Calculated properties

crystal  space group  theory  G-modulus [GPa]  E [GPa]
tantalum niobium germanide (Ta₂Nb₆Ge)  R3̄  DFT (r2SCAN)  43  120
beryllium nickel oxide (Be₃NiO₅)  Cmc2₁  DFT (r2SCAN)  140  346
tantalum cobalt silicide (Ta₂Co₃Si)  P6₃/mmc  DFT (r2SCAN)  135  346
yttrium iron carbide (Y₂FeC)  C2/m  DFT (r2SCAN)  35  89
titanium tantalum oxide (TiTa₃O₈)  Immm  DFT-PBEsol  95.2  252
Fe₄OTe₅  Pmc2₁  DFT (r2SCAN)  9  24
ScNi intermetallic  Pm3̄m  DFT (r2SCAN)  50  130
Co₂Rh intermetallic  I4/mmm  DFT (r2SCAN)  87  229
Hf₃GeC₂  R3̄m  DFT (r2SCAN)  129  314
yttrium nickel arsenide (YNiAs)  P6₃/mmc  DFT (r2SCAN)  55  144
Li₄Mn₈Fe₃GaO₁₆  P4̄m2  r2SCAN+U  32  87
Sr16Cu8O23  P-1  r2SCAN+U  57  145
Bi3WO7  P1  r2SCAN+U  50  128
Zn2TcO4  C2221  DFT (r2SCAN)  59  158
rubidium nickel oxide (Rb₂NiO₃)  Cmcm  DFT (r2SCAN)  15  39
Y₃NiBSe₇  P6₃  DFT (r2SCAN)  33  84
La2FeVO6  P21/c  r2SCAN+U  82  213
TaOsC  P3  DFT-PBEsol  176.5  452
La8Fe4Ti4GeAsP2N12  Pmm2  DFT (r2SCAN)  67  169
copper indium sulfide (CuIn₅S₈)  F4̄3m  r2SCAN+rVV10  29  77
cerium manganese iron boride (CeMnFeB₆)  Pbam  DFT (r2SCAN)  162.3  377
rubidium barium niobium telluride (RbBa₅Nb₂Te₁₀)  I422  DFT (r2SCAN)  13  34
Sr2NiIrO6  C2/m  r2SCAN+U  41  113
LaPdCu₂ intermetallic  Cmcm  r2SCAN+rVV10  30.7  83.3
Na₃BO₃  P2₁/c  DFT (r2SCAN)  27  70
manganese iron silicide (MnFe₆Si)  Cmmm  DFT (r2SCAN)  69  181
barium copper oxide (BaCuO₂)  P4₂/mmc  r2SCAN+U  52  136
copper manganese gallium oxide (Cu₂Mn₃GaO₈)  P4₃2₁2  r2SCAN+rVV10  64  171
lanthanum copper iron oxide (La₄Cu₃FeO₁₂)  R3̄  r2SCAN+U  71  187
HgIn₂GeAs₄  I4̄  DFT (r2SCAN)  29  75
lithium manganese oxide (Li₆MnO₄)  Pnma  r2SCAN+U  49  125
K₃Na₂Sr₃Nb₄Mo₄O₂₄  C2  DFT (r2SCAN)  106  268